{"compound": "Ba3SrZr2Sn2O12", "space_group": "I4mm, tetragonal", "method": "WC", "remark": "doubtful: it includes the strain energy of another functional's geometry", "mixing enthalpy with respect to P4/mmm Ba2ZrSnO6 and P4/mmm Sr2ZrSnO6 [meV per atom]": 0.525}